L12 Co3Ti, (001) biaxial strain, ε = +0.75% / MEAM (force field) / energy relative to the unstrained cell: 1.171 meV/atom / mean in-plane stress, positive in tension: 2.123 GPa
GaInPSb [R3m] / WC / density of states within about 0.2 eV of the Fermi level: 0.075 states/eV per atom
Cd3BeSe2Te2 [C2] / HISS (remark: doubtful: it includes the strain energy of another functional's geometry) / energy of mixing from Be2SeTe and Cd2SeTe in the I-42d structure: 22.22 meV/atom
GaBP2 [P3m1], (10-10) biaxial strain, ε = +2.4% / DFT (PBEsol) / volume: 16.1 Å³ per atom